compound  space group  theory  free-carrier plasma energy without interband screening [eV]  energy of the lowest-lying plasmon [eV]  Q_LSP (−ε′/ε″) at 633 nm  solar absorptance of an opaque sample [%]  visible light transmittance of a 10 nm film [%]  bandwidth of hyperbolic dispersion [eV]
monoclinic Mg₈In₂Ga  C2/m  r2SCAN meta-GGA  6.87  11.58  2.0  14  17  0.00